Simulation summary

At the HISS level, Y2IrPd3 in R-3m (pressure: 8 GPa) shows a volume of 17.5 Å³/atom.